Simulation summary

Ti$_3$Si$_5$C$_8$ (P3m1, trigonal) by r2SCAN+rVV10 → E$_{form}$ 0.5 eV/atom
Sc$_4$BiSe$_3$ (I4/mmm, tetragonal) by BEEF-vdW → E$_{form}$ -1.3 eV/atom
Pb4GeS5 (I4) by optB88-vdW (remark: doubtful: it includes the strain energy of another functional's geometry) → E$_{form}$ -0.7 eV/atom
Y$_3$PdNiCuIn$_3$ (P$\bar{6}$, hexagonal) by PBEsol → E$_{form}$ -0.6 eV/atom
cobalt rhenium oxide CoReO4 (#65) by LDA → E$_{form}$ -1.8 eV/atom
RuCo$_2$PdNi$_4$ (Pmmm, orthorhombic) by MACE-MPA-0 (machine-learned potential) → E$_{form}$ 0.1 eV/atom
ScInPbCl$_6$ (P312, trigonal) by r²SCAN → E$_{form}$ -1.7 eV/atom
W$_2$FeB$_2$ (P4/mbm, tetragonal) by PBEsol → E$_{form}$ -0.4 eV/atom
GaBSi$_4$Sb$_2$ (I$\bar{4}$, tetragonal) by PBEsol → E$_{form}$ 0.1 eV/atom
Rb$_2$VBr$_2$I$_4$ (I4/mmm, tetragonal) by PBEsol → E$_{form}$ -1.2 eV/atom
Pd$_6$Mg$_2$B (Fm$\bar{3}$m, cubic) by r²SCAN → E$_{form}$ -0.6 eV/atom
potassium lithium molybdate (KLiMoO$_4$) (I$\bar{4}$, tetragonal) by r²SCAN → E$_{form}$ -2.3 eV/atom
Mn$_2$FeGe (P4/mmm, tetragonal) by MACE-MPA-0 (machine-learned potential) → E$_{form}$ -0.1 eV/atom
Si$_2$SSe$_3$ (C2/m, monoclinic), C2/m ordering, 50% unlike pairs by PBEsol+D3(BJ) (remark: doubtful: it includes the strain energy of another functional's geometry) → E$_{form}$ -0.4 eV/atom
Ag4CuAuV2Te8 (I-4m2) by PET-OMat-S (machine-learned potential) → E$_{form}$ -0.2 eV/atom
Ni$_4$CuSe$_8$ (F$\bar{4}$3m, cubic) by PET-OMat-S (machine-learned potential) → E$_{form}$ -0.3 eV/atom
FeCoAs (P-62m) by PBEsol → E$_{form}$ -0.2 eV/atom
BaPb$_2$Hf$_3$O$_9$ (Cmmm, orthorhombic) by BEEF-vdW → E$_{form}$ -2.9 eV/atom
PtCo$_5$Ni$_4$ (P3m1, trigonal) by PBEsol → E$_{form}$ 0.0 eV/atom
C$_6$Cl$_4$BrNO (P2$_1$, monoclinic) by r2SCAN+D3(BJ)-ATM → E$_{form}$ 0.0 eV/atom
BAl$_4$PSb$_4$ (R3m, rhombohedral) by LDA (remark: doubtful: it includes the strain energy of another functional's geometry) → E$_{form}$ 0.0 eV/atom
Li6Bi2SC4O16 (Fd-3) by TM (remark: doubtful: it includes the strain energy of another functional's geometry) → E$_{form}$ -1.6 eV/atom
AuRhS$_2$ (P6$_3$/mmc, hexagonal) by N12 → E$_{form}$ -0.3 eV/atom
K$_2$PbBr$_6$ (I4/m, tetragonal) by PBEsol+D3 → E$_{form}$ -1.5 eV/atom
Zr$_3$CN$_2$ (P$\bar{3}$m1, trigonal) by PET-OMat-S (machine-learned potential) → E$_{form}$ -1.4 eV/atom
ScHf$_3$C$_2$Te$_2$ (P3m1, trigonal) by HSE06 (remark: doubtful: it includes the strain energy of another functional's geometry) → E$_{form}$ -1.0 eV/atom
Hf$_2$MoSiC$_4$ (P3m1, trigonal) by PBEsol → E$_{form}$ 0.1 eV/atom
Zn$_2$In$_2$GaGe (P$\bar{1}$, triclinic), P$\bar{1}$ ordering, 33% unlike pairs by HSE06 (remark: doubtful: it includes the strain energy of another functional's geometry) → E$_{form}$ 0.1 eV/atom
Ag$_2$SnWO$_6$ (R3, rhombohedral) by HSE06 → E$_{form}$ -1.3 eV/atom
Mg$_3$YTe$_4$ (Cmmm, orthorhombic) by OFR2 (remark: doubtful: it includes the strain energy of another functional's geometry) → E$_{form}$ -1.0 eV/atom
NbTa3Co7Cu (P3m1) by PET-OMat-S (machine-learned potential) → E$_{form}$ -0.2 eV/atom
Au$_2$Cu$_3$NiBi$_2$ (Amm2, orthorhombic) by HSE06 → E$_{form}$ 0.1 eV/atom